According to PBEsol, ordered Si0.5Ge0.5S2 [I-4, no. 82] has a mean electron effective mass of 0.77 m_e.

According to PBEsol, CaIrIn2 [Cmcm, no. 63] has a theoretical band gap of 0.00 eV.